Ga diffusion along the coincidence interface of Cu(111) with β-Si3N4(0001), matched at 9:1 surface cells, rotated by 0°, Si3N4 strained by -0.3% and -0.3% / DFT (PBEsol) (remark: the same calculation in r2SCAN missed its lab check; an idealized interface) / excess energy of Ga on a substitutional site over the most favorable Ga configuration there 0.00 eV / ΔE(Ga_Cu–V_Cu) vs. the lowest-energy Ga configuration there 0.77 eV / Ga interstitial(cy) energy relative to the Ga ground-state configuration there 0.63 eV
Ga diffusion along the Σ7 (21-30)[0001] symmetric tilt grain boundary in hcp Ru / DFT (r2SCAN) (remark: this method missed its lab check) / excess energy of Ga on a substitutional site over the most favorable Ga configuration there 0.00 eV / ΔE(Ga_Ru–V_Ru) vs. the lowest-energy Ga configuration there 0.78 eV / Ga interstitial(cy) energy relative to the Ga ground-state configuration there 1.35 eV